First-principles data

r²SCAN+SOC gives Sc6Bi3TeS2 [C2/m] (remark: doubtful: it includes the strain energy of another functional's geometry) a ΔH_mix relative to Sc2BiTe (R-3m) and Sc2BiS (R-3m) of 23.71 meV/atom.

r²SCAN+SOC gives Sc6Bi3Te2S [C2/m] (remark: doubtful: it includes the strain energy of another functional's geometry) a ΔH_mix relative to Sc2BiTe (R-3m) and Sc2BiS (R-3m) of 16.60 meV/atom.